r²SCAN+rVV10//rev-vdW-DF2 predicts that MoO(OH)(ads) → MoO2(ads) + H(ads) on the Mo(111) surface (remark: this method puts whole depositions too far uphill) has a reaction energy at infinite separation of the adsorbed species of -0.76 eV.

RPBE//r²SCAN+rVV10 predicts that the reaction Ru(tmm)(CO)3 → C7H5O3Ru* + H* (by C-H scission, on the surface's metal atoms; Ru(tmm)(CO)3 = tricarbonyl(trimethylenemethane)ruthenium) on (2×2)-O/Ru(0001) with 1/4 ML of O at hcp sites (1.01 nm² supercell) (remark: not checked against measurements) has a reaction energy from the separated reactants to the adsorbed products, with the surface annealed of 0.69 eV.